First-principles data

With DFT-r2SCAN, we obtain for Co6Zn2CdSi3 (space group Cmmm) a volume of 11.4 Å³/atom.
Calculations on Co$_5$Fe$_3$MnPd (space group #25) with DFT-PBEsol (remark: doubtful) yield a volume of 11.0 Å³/atom.